First-principles data

Task: estimate the r2SCAN+D4 result for ordered GaI$_{0.5}$Cl$_{3.5}$ (space group C2).
Answer: volume 34.2 Å³ per atom

Q: What does r2SCAN meta-GGA give for the manganese molybdenum nitride MnMoN$_2$ (space group Pbcm)?
A: The density is 7.39 g/cm³ and the cohesive energy is 5.24 eV/atom.